Simulation summary

Crystal  Case  Theory  Remark  C_Q (e²qQ/h) of ¹⁷O [MHz]
amorphous ternary oxide containing indium and zinc in a mole ratio of 1 to 5  O atom (bonded to 1 In and 3 Zn at 2.00 to 2.24 Å), defect-free, quenched sample 5  LAK on r2SCAN geometries  such values missed their lab check; a learned potential made the glass  -3.74